crystal, symmetry, case, experiment, method, remark, result
CsCaCO3F, No. 187, -, -, DD-r²SCANH, -, computed VBM–CBM gap 8.49 eV
ScPS2, No. 8, -, -, r²SCAN, -, hole effective mass (harmonic mean over directions) 0.950 m0; modulus of rigidity (Hill average) 13.80 GPa; Hill Young's modulus E_H 34.52 GPa; isotropic Poisson ratio (VRH) 0.251; polycrystalline P-wave velocity 4.138 km/s
Zr2TiVN4, No. 139, -, -, SevenNet-0 (machine-learned potential), not the ground state, lowest optical phonon frequency at Γ (imaginary shown as negative) 110.1 1/cm
TiCoPdGa, No. 119, at 4 GPa, -, rMS-RPBEl, -, DOS within ~0.2 eV of E_F 0.291 states/eV per atom; mean carrier speed at the Fermi energy 2.433 10⁵ m/s
Sr2Nb2O7 (strontium pyroniobate), No. 12, on the lattice of Ca2Nb2O7, "unstrained Sr2Nb2O7 ((110) layered perovskite, Cmc21): band gap = 4.1 eV", optB86b-vdW, -, computed VBM–CBM gap 4.17 eV
Mg2Pb3S4Se, No. 160, -, -, PET-OMAD-S (machine-learned potential), -, formation energy -0.71 eV/atom
Hg2Ge2Sb3As, C2, -, -, N12, -, DOS within ~0.2 eV of E_F 0.072 states/eV per atom
Sr3Sc2Ag2O5Se2, No. 139, -, -, PBEsol, -, hole effective mass (harmonic mean over directions) 0.697 m0; modulus of rigidity (Hill average) 46.79 GPa; Hill Young's modulus E_H 119.8 GPa; elastic modulus C11 168.9 GPa; elastic modulus C12 90.46 GPa
Ga3AlN2P2, No. 8, -, -, SCAN, doubtful, hole effective mass (harmonic mean over directions) 0.394 m0
RbKZnSn, No. 11, +2.4% biaxial strain in the (001) plane, -, r²SCAN, -, atomic volume 38.0 Å³ per atom
PbSn4Se5, No. 166, -, -, MACE-MPA-0 (machine-learned potential), without LO-TO splitting, top zone-centre optical mode 152 1/cm
ordered YGa1.5Al1.5, No. 47, -, -, optB88-vdW, -, DOS within ~0.2 eV of E_F 0.404 states/eV per atom
EuZnSi, No. 194, -, -, HSE06, -, computed VBM–CBM gap 0.00 eV
RbAg3Se2, No. 164, -, -, PBEsol, -, static refractive index n(0) averaged over directions 2.373
CsKRbBiF6, No. 146, -, -, r²SCAN, doubtful: the cell and its end members may not have kept one structure, mixing energy relative to CsRb2BiF6 and CsK2BiF6 in the R3 structure -8.779 meV atom⁻¹
InAlPAs, No. 17, -, -, r²SCAN, -, isotropic aggregate V_S 3.025 km/s; elastic Debye temperature θ_D 346.9 K
VGeP, No. 129, -, -, PET-MAD-S 1.6 (machine-learned potential), -, elastic modulus C44 90.93 GPa; isotropic Poisson ratio (VRH) 0.223; polycrystalline P-wave velocity 6.993 km/s; isotropic aggregate V_S 4.174 km/s; elastic Debye temperature θ_D 566.8 K
LaInTe2, Amm2, -, -, PET-OMAD-S (machine-learned potential), without LO-TO splitting, top zone-centre optical mode 146 1/cm
K2Li4PSb, No. 25, -, -, r²SCAN, -, hole effective mass (harmonic mean over directions) 0.426 m0
ZnScAlSSe3, P1, -, -, PBEsol, -, lowest optical phonon frequency at Γ (imaginary shown as negative) 62.99 1/cm; average high-frequency dielectric constant 6.348; static refractive index n(0) averaged over directions 2.519
BiAlO2S, No. 99, -, -, PBEsol, -, computed VBM–CBM gap 2.07 eV
K2MgCdAs2, No. 115, -, -, r²SCAN, -, lattice constant a 4.543 angstrom; c 7.875 angstrom; mass per unit volume 3.726 g/cm^3; average nearest-neighbor distance ⟨d_NN⟩ 2.986 angstrom
ordered ZnSe0.5Te0.5, No. 156, -, -, SG4, -, formation energy -0.46 eV/atom
MoRh2Zn, No. 123, -, -, HSE06, -, DOS within ~0.2 eV of E_F 0.450 states/eV per atom; mean carrier speed at the Fermi energy 6.913 10⁵ m/s; modulus of rigidity (Hill average) 118.4 GPa; Hill Young's modulus E_H 304.1 GPa; elastic modulus C11 427.5 GPa; elastic modulus C12 123.2 GPa